Simulation summary

DFT-r2SCAN predicts that the (010) face of AgAl$_{3}$ [R-3m, #166] (8.7 Å film) has a workfunction of 4.05 eV.
PBE+D3(BJ) predicts that a 2D sheet of 3R-NbS$_{2}$ (1 layer) has a workfunction of 6.04 eV.